Calculated properties

Nb-Ta-Al compound NbTaAl (P6_3/mmc); DFT-PBEsol; K_0: 177 GPa
NiO2 (P42/mnm); DFT-HSE06 (remark: doubtful: it includes the strain energy of another functional's geometry); total energy with respect to the P-3m1 structure: 145.3 meV/atom
La-Ga-Sn compound La5Ga2Sn (I4/mcm); DFT-HSE06; N(E) within ~0.4 eV of E_F: 0.759 states/eV per atom
nickel zinc arsenide (NiZnAs) (F-43m); optB88-vdW; V/N: 15.5 Å³ per atom
tungsten selenide (WSe2) (P-6m2), applied [11-20]–[1-100] shear of +5.4%; rev-vdW-DF2 (remark: doubtful); conduction-band effective mass: 0.52 m_e
Rb2TeCl4Br2 (I4/mmm), uniaxially strained by -1.6% along [110]; DFT-PBEsol; conduction-band effective mass: 0.47 m_e
BaSrO4 (C2/m), at 12 GPa; DFT-HSE06; conduction-band effective mass: 0.54 m_e
Ba-Li-In compound Ba2Li6In (P-3m1), uniaxially strained by +1.5% along [0001]; DFT-HSE06 (remark: doubtful: the k-mesh, or the interpolation on it, may be too coarse); N(E) within ~0.2 eV of E_F: 0.427 states/eV per atom; ΔE vs. the undeformed cell: 0.101 meV/atom; uniaxial stress (tension positive): 0.235 GPa
YGe3 (Cmcm), at 8 GPa; DFT-HSE06; V/N: 18.9 Å³ per atom
tungsten sulfide (W3S2) (I4/mmm); rVV10; theoretical band gap: 0.00 eV
iron gallium germanide (Fe5Ga2Ge) (I4/mmm); SevenNet-0 (machine-learned potential); c44: 101.8 GPa; ν_VRH: 0.338; polycrystalline longitudinal sound velocity: 5.379 km s⁻¹; shear sound speed (polycrystalline): 2.662 km s⁻¹; elastic Debye temperature θ_D: 386.7 K
In4BPAs4 (Imm2); DFT-PBEsol; V/N: 24.1 Å³ per atom
Sn4STe3 (R3m); DFT-PBEsol; K_0: 39 GPa
Co-Al-Cu compound CoAl4Cu3 (P3m1); EAM (force field) (remark: doubtful: it relaxed to a cell whose proportions differ from the given one's by over 8%); V/N: 14.2 Å³ per atom
chromium vanadium tungsten nitride (CrV2WN4) (P3m1), P3m1 chemical order, 9% hetero-pairs; SevenNet-0 (machine-learned potential); V/N: 9.1 Å³ per atom
sodium zinc bromide (Na2ZnBr4) (Cmmm); PET-OMat-S (machine-learned potential) (remark: without LO-TO splitting); highest-frequency Γ mode without LO–TO splitting: 193 cm^-1